r2SCAN gives Sr2Ga2Al (space group C2/m) a minimum Ga–Ga interatomic distance of 2.51 Å, a d_NN(Ga–Al) of 2.55 Å and a d_NN(Sr–Ga) of 3.31 Å.
r2SCAN+rVV10 gives InSnBi (space group I4mm) a d_NN(In–Sn) of 3.25 Å and a d_NN(Sn–Bi) of 3.38 Å.
r2SCAN+U+rVV10 predicts that Cs3KCo2Cl8 (space group P-3m1) has a d_NN(Co–Cl) of 2.23 Å, a d_NN(K–Cl) of 2.93 Å and a d_NN(Cs–Cl) of 3.29 Å.
r2SCAN gives Na2BaCuV2O8 (space group C2/c) a d_NN(V–O) of 1.69 Å, a d_NN(Cu–O) of 1.94 Å, a d_NN(Na–O) of 2.32 Å and a d_NN(Ba–O) of 2.72 Å.
r2SCAN predicts that Cr3Fe (space group P2/m) has a minimum Cr–Cr interatomic distance of 2.48 Å and a minimum Fe–Fe interatomic distance of 2.51 Å.
r2SCAN predicts that Ti4NbRu3 (space group Pmmm) has a d_NN(Ti–Ru) of 2.61 Å and a d_NN(Ti–Nb) of 2.69 Å.
r2SCAN gives La5Cu4Zn (space group P4/mmm) a d_NN(La–Cu) of 3.16 Å and a d_NN(La–Zn) of 3.23 Å.
r2SCAN gives Ba2Ni4Ga3Ge (space group P-4m2) a d_NN(Ni–Ga) of 2.37 Å, a d_NN(Ni–Ge) of 2.39 Å and a d_NN(Ba–Ni) of 3.44 Å.
r2SCAN+rVV10 gives LaInS2 (space group P63/mmc) a d_NN(La–S) of 2.89 Å and a d_NN(In–S) of 3.25 Å.
r2SCAN gives Ba2Rh3PdSn4 (space group P-4m2) a d_NN(Pd–Sn) of 2.68 Å, a d_NN(Rh–Sn) of 2.68 Å and a d_NN(Ba–Rh) of 3.50 Å.
r2SCAN gives YNi10Si2 (space group P4/nmm) a d_NN(Ni–Si) of 2.29 Å, a minimum Ni–Ni interatomic distance of 2.36 Å and a d_NN(Y–Ni) of 2.87 Å.
r2SCAN gives HfTiCSb (space group P63mc) a d_NN(Ti–C) of 2.21 Å, a d_NN(Hf–C) of 2.27 Å and a d_NN(Ti–Sb) of 2.87 Å.